Calculated properties

formula; symmetry; case; theory; remark; complex binding energy for W_Hf (q = +2) + V_Hf (q = 0) -> (W_Hf–V_Hf) (q = +2) (energy released on pairing) [eV]
monoclinic HfO2; P21/c; W on Hf's site next to a vacancy of Hf; HSE06; "W_Hf–v_Hf(+2) can rearrange into a lower defect; the host may rearrange around W_Hf–v_Hf(+2); a lower state of W_Hf–v_Hf(+2) may be missing; W_Hf–v_Hf can rearrange into a lower defect; the host may rearrange around v_Hf(0)"; -0.16